{"compound": "K₂SnF₆ (potassium hexafluorostannate)", "space_group": "P4₂/mnm, tetragonal", "method": "DFT-PBE", "formation energy [eV per atom]": -2.7}
{"compound": "MnTeO₃ (manganese tellurite)", "space_group": "Pnma, orthorhombic", "method": "r²SCAN+U+rVV10", "largest atomic moment [μB]": 4.25, "magnetisation [T]": 0.00, "lead of parallel spins over the best other order [meV per magnetic atom]": -20}